Computed values

r2SCAN on HSE06 geometries run on o-hafnium oxide (space group Pca2_1, orthorhombic), In replacing Hf (InHf), charge +1, spin 1, about C1 symmetry, nucleus: Hf with 7 O at 2.03 to 2.18 Å, 3.16 Å from the atom with the most spin (remark: a lower, rearranged state exists; the electron may be partly the host's own; the isotropic part lacks core polarization) finished: isotropic hyperfine coupling constant of ¹⁷⁷Hf = -13.0 MHz, dipolar ¹⁷⁷Hf hyperfine coupling constant T (A∥ = a_iso + 2T) = 0.35 MHz
r2SCAN on HSE06 geometries run on ordered Hf0.5Zr0.5O2 (space group Pc, monoclinic), Y–Sc defect pair (YHf–ScHf), polar orthorhombic phase, Hf and Zr in alternate (001) planes, charge -1, spin 1/2, about C1 symmetry, nucleus: Hf with 7 O at 2.08 to 2.23 Å, 3.58 Å from the atom with the most spin (remark: this charge is never the stable one; the isotropic part lacks core polarization) finished: isotropic hyperfine coupling constant of ¹⁷⁷Hf = -14.1 MHz, dipolar ¹⁷⁷Hf hyperfine coupling constant T (A∥ = a_iso + 2T) = -0.24 MHz